Calculated properties

monoclinic BiTi2NCl2 (#10) was studied in optB86b-vdW, where its volume equals 20.1 Å³/atom.
Within GW (G₀W₀@r2SCAN), KCd(NO2)3 (R3) is found to have a calculated band gap of 5.71 eV.
Within r2SCAN+rVV10, Rb2K2CdP2 (R-3m) is found to have a density of 2.67 g/cm³, an energy above competing phases of 1 meV/atom and a cohesive energy of 2.15 eV/atom.
niobium gallium carbide MAX phase (#194) was studied in r2SCAN meta-GGA, where its phonon-limited resistivity at 300 K equals 23.9 μΩ cm.